BaSiN2(010)/SiO2(100) (P4_32_12), fit 2 by r2SCAN+rVV10 → shortest distance across 1.69 Å
Sr2Sn(001)/Si(111), fit 3 by r2SCAN+rVV10 → shortest distance across 2.73 Å